formula, space group, case, theory, HSE06 depth of the valence band maximum below the vacuum level [eV], hybrid-functional (HSE06) electron affinity at the most stable facet [eV]
magnesium nickel oxide MgNiO3, "R-3, No. 148", (0001) surface plane, "HSE06, as a correction to r2SCAN+rVV10", 9.38, 6.27